Computed values

2H-GaSb was studied in DFT-PBEsol, where its V/N equals 29 Å³/atom.